Computed values

Q: What does LAK with a full core hole on r²SCAN geometries give for an O atom (neighbours Ga at 1.88 Å (which has 5 O), Ga at 1.92 Å (5 O), Ga at 1.93 Å (5 O), In at 2.39 Å (6 O)) in amorphous In-Ga-Zn oxide (In:Ga:Zn = 1:3:2) (defect-free, quenched sample 8, 1 eV broadening, energy scale calibrated to ZnO's measured peak) (remark: not checked against measurements; a learned potential made the glass)?
A: The O K-edge absorption cross section at the 1st of 3 peaks is 1.19 Mb, the O K-edge absorption cross section at the 2nd of 3 peaks is 0.63 Mb and the O K-edge XAS peak height (absolute cross section, 3rd of 3 peaks) is 0.83 Mb.